Computed values

## ZrNi6Si4 [P-6m2]
DFT-r2SCAN results
unscreened plasma energy of free electrons: 3.06 eV
least unscreened plasma energy over polarisations: 2.71 eV
lowest plasmon: 19.38 eV
sunlight absorbed by an opaque piece: 48 %
daylight through a 10 nm film: 27 %
width of hyperbolic range: 0.00 eV

## Cu<sub>9</sub>Sc<sub>2</sub>Ca [R-3m]
DFT-r2SCAN results
unscreened plasma energy of free electrons: 4.39 eV
least unscreened plasma energy over polarisations: 4.28 eV
lowest plasmon: 9.64 eV
plasmonic quality −ε1/ε2 at 633 nm: 0.89
sunlight absorbed by an opaque piece: 30 %
daylight through a 10 nm film: 36 %

## Ca2Al [Pnma]
DFT-r2SCAN results
unscreened plasma energy of free electrons: 2.01 eV
least unscreened plasma energy over polarisations: 1.64 eV
lowest plasmon: 10.78 eV
plasmonic quality −ε1/ε2 at 633 nm: 0.40
sunlight absorbed by an opaque piece: 40 %
daylight through a 10 nm film: 33 %

## ScTi5Ru6 [Immm]
DFT-r2SCAN results
unscreened plasma energy of free electrons: 4.64 eV
least unscreened plasma energy over polarisations: 4.51 eV
lowest plasmon: 10.93 eV
sunlight absorbed by an opaque piece: 44 %
daylight through a 10 nm film: 11 %
width of hyperbolic range: 0.00 eV